1. Ta2Pd5Ir5 [P2/m], 1 + 1 superlattice: DFT (r2SCAN) average bond length from Ir to its 12 closest atoms 2.763 Å, average bond length from Pd to its 12 closest atoms 2.762 Å